With PBEsol, we obtain for the band of the bend of OH bonded to Hf and Si (one mode per cell) at the reacting site after the step Si-O-H* + HfCl4 → Si-O-HfCl3* + HCl (earlier: SiCl4 binds at O-H and loses Cl as HCl, then H2O replaces the grafted group's Cl with OH, releasing HCl (three times)) on Q³ α-cristobalite SiO₂(101) surface (4.9 SiOH nm⁻²) (1.6 nm² cell) (remark: not checked against measurements; the product may have lower forms; rough, from few k-points) an in-plane infrared intensity Ix + Iy per cell of 29 km/mol.
With RPBE on rescaled r²SCAN geometries, we obtain for Fᵢ migration in CNTi₂ (space group I4₁/amd, no. 141) (at rest F takes a site of N and pushes that atom out) (remark: not checked against measurements; the lowest interstitial has a host atom off its site, which may take a high barrier to reach; in the undisturbed crystal it would dissolve less, bind to vacancies much more strongly and perhaps move faster; reaching this path from the most stable site may cost more) a migration barrier for 3D diffusion without ZPE correction of 2.34 eV and a 3D diffusion barrier with r2SCAN zero-point correction of 2.34 eV.
Calculations on vacancy-mediated Na diffusion in CMo (space group P6̄m2, no. 187) (on Mo's site, paired with a vacancy of Mo, rich limits set by the pure elements or spontaneous vacancies, ignoring other compounds) with optB86b-vdW on r²SCAN geometries (remark: the same calculation in r2SCAN missed its lab check; diffusion in real samples may be far faster) yield a diffusion activation energy at the equilibrium vacancy concentration under Mo-rich conditions of 8.41 eV and a diffusion activation energy at the equilibrium vacancy concentration under C-rich conditions of 7.96 eV.
Calculations on perovskite CaTiO3 with 1 Sr for Ca and 1 Hf for Ti in 8 formula units (one quasi-random cell, stress-free, space group P1) with DD-PBE0 on r²SCAN+rVV10 geometries (remark: not checked against measurements) yield a calculated band gap Eg of 4.00 eV.
Calculations on interstitial platinum atom at a pure-edge Lomer dislocation in Si (space group Fd3̄m, no. 227) (Burgers vector 1/2⟨110⟩, line along ⟨110⟩, glide plane (001), core structure: 5/7 ring, one defect per 15.4 Å of line) with HSE06 on r²SCAN geometries (remark: not checked against measurements; the crystal between the cell's cores is strongly sheared) yield a thermodynamically stable defect charge state at the core, midgap Fermi level of 0.00 e and an equilibrium charge state q in the bulk for EF = E_VBM + Eg/2 of 0.00 e.
Calculations on CSi (space group F4̄3m, no. 216) (in compression along [111], other stresses relaxed) with r2SCAN yield a stored elastic energy at 0.8% strain in compression of 1.2 meV per atom, a stored elastic energy at 2% strain in compression of 7.6 meV per atom, a stored elastic energy at 4% strain in compression of 31.0 meV per atom, a stored elastic energy at 6% strain in compression of 71.4 meV per atom, a stored elastic energy at 8% strain in compression of 129.6 meV per atom and a stored elastic energy at 10% strain in compression of 206.6 meV per atom.
With r2SCAN, we obtain for the (B_{Si} + Al_{Si}) complex in β-N₄Si₃ (space group P6₃/m, no. 176) (in its lowest form at each charge) (remark: the supercell may bias an open shell's anisotropy; not checked against measurements) a sensitivity of the defect formation energy to biaxial tensile strain in the (001) plane, charge state -1, electron chemical potential at the VBM of 20 meV/%, a strain derivative of the defect formation energy for uniaxial stress along [100] (tensile strain positive), charge state -1, EF at the VBM, minimum over defect orientations of -12 meV/% and a maximum strain derivative of the defect formation energy over orientations, uniaxial tension along [100], charge state -1, Fermi level at the VBM of 29 meV/%.
With r²SCAN on HSE06 geometries, we obtain for the (Oᵢ + Fᵢ) complex in zinc-blende Si₀.₅Ge₀.₅ (an ordered alloy, charge 0, spin 1/2, about Cs symmetry, nucleus: O with 1 Si at 1.62 Å and 1 Ge at 1.86 Å, part of the defect, 2.61 Å from the atom with the most spin) (remark: this charge is never the stable one; sensitive to the k-mesh; in a test radical the isotropic part was over 25% off the all-electron value) a ¹⁷O isotropic hyperfine coupling constant of -55.1 MHz and a uniaxial hyperfine constant b of the oxygen-17 nucleus (A∥ = a + 2b) of -4.58 MHz.
With HSE06 on r²SCAN+rVV10 geometries, we obtain for HfO₂:Y (Pca2₁, 12.5% cation-site substitution, 3.12% of O sites vacant for charge balance) ((111) film at -2% biaxial strain, one quasi-random Hf28Y4O62 cell, uniform polarization reversal with oxygen crossing the cation planes, through Pbcm) (remark: not checked against measurements) a polarisation switching barrier of 199.9 meV per formula unit.
Calculations on the gas-phase dissociative ionization e⁻ + TaCl4Br → TaCl4 + Br⁺ + 2 e⁻ with CCSD(T)//ωB97X-D3(BJ) (remark: not checked against measurements) yield a reaction threshold energy from thermochemistry at 0 K of 14.59 eV.
Calculations on α-Ga₂O₃ (R-3c) containing 2.6×10²¹ cm⁻³ substitutional Ta on Ga sites (6.25% site fraction) (periodic array of neutral dopants, at the undoped r2SCAN lattice, no spin-orbit coupling) with TASK on r²SCAN geometries (remark: the same calculation in HSE06 missed its lab check; dopant states pin the Fermi level, so the carrier count is an estimate) yield an optical effective mass along the c axis (undoped host, rigid bands, same electron concentration) of 0.349 m0 and an optical effective mass perpendicular to the c axis (undoped host, rigid bands, same electron concentration) of 0.335 m0.
With LAK on r²SCAN geometries, we obtain for a Zn atom (bonded to 4 O; 3.94 Å from the defect) at an O vacancy (charge 0; the missing O was bonded to 1 In, 1 Ga and 2 Zn; nearest metals Zn at 1.6 Å, Zn at 1.6 Å, In at 2.0 Å, Ga at 2.3 Å and Zn at 3.3 Å) in amorphous In-Ga-Zn oxide (In:Ga:Zn = 2:1:3) (remark: such values missed their lab check; a learned potential made the glass) a ⁶⁷Zn quadrupolar coupling constant C_Q of 22.2 MHz.
With rev-vdW-DF2, we obtain for an ordered monolayer of the carboxylic acid C7H6O2 (R-COOH → RCOO* + H*, R = phenyl, H* on a surface anion) on pristine (001) facet of monoclinic-phase ZrO₂ (2.48 molecules per nm², 2 per cell) (remark: this kind of calculation missed its lab check; includes a rearrangement of the surface) a molecular layer thickness, taken as the vertical distance from the uncoated surface's top atom to the layer's top atom, H not counted of 5.0 angstrom.
Calculations on an O atom (bonded to 1 Ga and 3 Zn at 1.87 to 2.07 Å) in amorphous gallium-zinc oxide (1:1 Ga:Zn) (defect-free, quenched sample 7) with HSE06 on r²SCAN geometries (remark: such values missed their lab check; a learned potential made the glass) yield a nuclear quadrupole coupling constant C_Q of ¹⁷O of 3.22 MHz.
Calculations on an O atom (bonded to 3 In at 2.01 to 2.14 Å) in In₂O₃ in the amorphous phase (defect-free, quenched sample 5) with r2SCAN (remark: such values missed their lab check; a learned potential made the glass) yield a nuclear quadrupole coupling constant C_Q of ¹⁷O of 4.48 MHz and an asymmetry ηQ of the quadrupole coupling tensor of 0.57.
With r²SCAN+rVV10 on r²SCAN geometries, we obtain for the recoil ejection of Al(NH2) from the surface of AlN(101̄0):NH₂,H (NH₂ on each top Al, H on each top N) (kick along the outward normal to the group Al(NH2) as a whole, which has 3 Al-N bonds to the surface and whose Al lies 2.49 Å below the highest atom, 0.93 nm² cell at 0 K) (remark: not checked against measurements) an E_removal (neutral Al(NH₂) to infinite separation, unrelaxed) of 9.95 eV.